First-principles data

Ti3ZnAl2 (space group P4/mmm, #123) / r²SCAN / calculated band gap: 0.0 eV
Fr6H2BrCl3 (space group Cm, #8), ε_biax = -1.5% in the (100) plane / r²SCAN / longest distance from Cl to its first shell of neighbours: 3.585 Å / strain normal to the (100) plane: 1.646 %
Sn2Ge5C (space group Cmm2, #35), ε_biax = +1.6% in the (100) plane / PBEsol / density of states within about 0.2 eV of the Fermi level: 0.195 states/eV per atom / energy relative to the unstrained cell: 4.253 meV/atom / mean in-plane stress, positive in tension: 1.730 GPa
sodium tellurate (Na2TeO4) (space group I4/mmm, #139) / HSE06 / calculated band gap: 3.1 eV